{"formula": "InAlSn", "sg": "F4̄3m, cubic", "xc": "r2SCAN", "CIE L*": 94, "CIELAB red-green coordinate a*": -3, "b* value": 17, "CIELAB chroma": 17}
{"formula": "Sc5P4Se", "sg": "I4/m", "xc": "r2SCAN", "mean atoms-in-molecules (AIM) basin volume for Sc [Å3]": 10.6, "mean atoms-in-molecules (AIM) basin volume for P [Å3]": 27.5, "mean atoms-in-molecules (AIM) basin volume for Se [Å3]": 27.6}
{"formula": "La₃Rh₂Ag₂Si₄", "sg": "Immm, orthorhombic", "xc": "r2SCAN", "EFG tensor eigenvalue Vzz for Rh [×10²¹ V/m²]": -4.87, "Rh quadrupolar asymmetry parameter ηQ": 0.12, "EFG tensor eigenvalue Vzz for Ag [×10²¹ V/m²]": 16.2, "Ag quadrupolar asymmetry parameter ηQ": 0.14}
{"formula": "Cs₆PaO₆", "sg": "R3̄, rhombohedral", "xc": "r²SCAN+rVV10", "total spin magnetic moment with spin-orbit coupling [μB per formula unit]": 0.91}
{"formula": "Ca3Ti2O7", "sg": "I4/mmm", "xc": "r2SCAN", "mn* parallel to the (001) plane [m0]": 0.43}
{"formula": "SrCu4In2", "sg": "I4/mcm", "xc": "r2SCAN", "per-atom electron population of the occupied Cu(3d) states": 9.8, "mean energy of the filled copper 3d states measured from the Fermi level [eV]": -3.06, "per-atom electron population of the occupied In(5s) states": 1.4, "mean energy of the filled indium 5s states measured from the Fermi level [eV]": -5.85, "per-atom electron population of the occupied In(5p) states": 2.9, "mean energy of the filled indium 5p states measured from the Fermi level [eV]": -2.57}
{"formula": "Cd₃PI₂Br", "sg": "Pm, monoclinic", "xc": "r²SCAN+rVV10", "elastic stiffness C46 [GPa]": 0.1}
{"formula": "HfF4·3H2O", "sg": "P21/c", "xc": "r²SCAN+rVV10", "conduction-band effective mass [m0]": 5.50}
{"formula": "La₁₂Ga₆C", "sg": "R3̄, rhombohedral", "xc": "r2SCAN", "mean net atomic charge of La from Bader analysis [e]": 1.02, "mean net atomic charge of Ga from Bader analysis [e]": -1.71, "mean net atomic charge of C from Bader analysis [e]": -1.96}
{"formula": "Rb₂LiCl₃", "sg": "Cmcm, orthorhombic", "xc": "HSE06", "calculated lowest direct bandgap [eV]": 6.58, "calculated SOC-corrected band gap [eV]": 6.56}
{"formula": "Cs2Sn2Se5", "sg": "C2/c", "xc": "r²SCAN+rVV10", "formation energy per atom [eV per atom]": -0.90}
{"formula": "CsAgMnTe₂", "sg": "Cmme, orthorhombic", "xc": "r²SCAN+rVV10", "E above hull [meV/atom]": 62, "E_coh [eV per atom]": 3.21, "density [g/cc]": 5.44, "SOC-corrected formation energy [eV per atom]": -0.724}
{"formula": "Cs₂PdH₂", "sg": "Pnnm, orthorhombic", "xc": "r²SCAN+rVV10 shifted to the HSE06 gap", "static refractive index n(0)": 1.97, "electronic contribution to the dielectric constant": 3.88, "refractive index at 589 nm": 2.19, "static electronic birefringence": 0.135, "birefringence at 589 nm": 0.278, "energy at which direct absorption first reaches 1 per micrometre [eV]": 2.49}
{"formula": "Sr₄NiFe₃O₁₂", "sg": "Im3̄m, cubic", "xc": "r²SCAN+U", "real dielectric function ε1(633 nm)": 3.1, "imaginary dielectric function ε2(633 nm)": 3.9}
{"formula": "KPbTiCl₆", "sg": "Cc, monoclinic", "xc": "r²SCAN+U+rVV10", "E above hull [meV/atom]": 14, "density [g/cc]": 3.63, "SOC-corrected formation energy [eV per atom]": -1.776}
{"formula": "LaMg₂Zn₂In₂", "sg": "R3̄m, rhombohedral", "xc": "r2SCAN", "reflectivity (450 nm) [%]": 56, "reflectivity (550 nm) [%]": 60, "reflectivity (633 nm) [%]": 59, "reflectivity (650 nm) [%]": 59}
{"formula": "Tl3Co(NO2)6", "sg": "Fm-3", "xc": "r²SCAN+U", "mean net atomic charge of Tl from Bader analysis [e]": 0.89, "mean net atomic charge of Co from Bader analysis [e]": 1.23, "mean net atomic charge of N from Bader analysis [e]": 0.48, "mean net atomic charge of O from Bader analysis [e]": -0.56}
{"formula": "BaYF₅", "sg": "P4/mmm, tetragonal", "xc": "r2SCAN", "nearest-neighbour bond length d(Y–F) [Å]": 2.29, "nearest-neighbour bond length d(Ba–F) [Å]": 2.73}
{"formula": "Gd2Co2Hg", "sg": "Cmmm", "xc": "r2SCAN", "mean net atomic charge of Gd from Bader analysis [e]": 1.43, "mean net atomic charge of Co from Bader analysis [e]": -0.83, "mean net atomic charge of Hg from Bader analysis [e]": -1.19}
{"formula": "NiRh₂Ir", "sg": "I4/mmm, tetragonal", "xc": "r2SCAN", "ρλ along the worst axis [×10⁻¹⁶ Ω m²]": 11.7}
{"formula": "TlMnFeCl₆", "sg": "P312, trigonal", "xc": "r²SCAN+U+rVV10", "per-atom electron population of the occupied Tl(6s) states": 2.0, "thallium 6s band centre (filled states only, valence band top at zero) [eV]": -3.17, "per-atom electron population of the occupied Tl(6p) states": 0.7, "per-atom electron population of the occupied Mn(3d) states": 5.2, "manganese 3d band centre (filled states only, valence band top at zero) [eV]": -2.92, "per-atom electron population of the occupied Fe(3d) states": 5.8}
{"formula": "CsPbCuS₂", "sg": "P2/c, monoclinic", "xc": "r²SCAN+rVV10", "conduction-band effective mass [m0]": 0.41}
{"formula": "Ba₃MgAg₂", "sg": "P4/mmm, tetragonal", "xc": "r2SCAN", "ρλ along the worst axis [×10⁻¹⁶ Ω m²]": 19.3}
{"formula": "LaMg2In2", "sg": "P4/nmm", "xc": "r2SCAN", "reflectivity (450 nm) [%]": 56, "reflectivity (550 nm) [%]": 57, "reflectivity (633 nm) [%]": 57, "reflectivity (650 nm) [%]": 57}